First-principles data

DFT-r2SCAN gives a Ga atom (bonded to 4 O; 3.83 Å from the defect) at an O vacancy holding one H (charge -1; as H on metal; the missing O was bonded to 3 In; nearest metals In at 1.9 Å, In at 1.9 Å, In at 2.0 Å, Zn at 2.9 Å and Ga at 3.5 Å) in amorphous InGaZnO4 (cooled at 3 K/ps) (remark: such values missed their lab check; a learned potential made the glass; metals trap two of the electrons, and in HSE06 such forms are almost never as stable as charge +1; includes a lasting rearrangement of the glass) a ⁷¹Ga C_Q of -17.7 MHz and an EFG asymmetry parameter η of 0.76.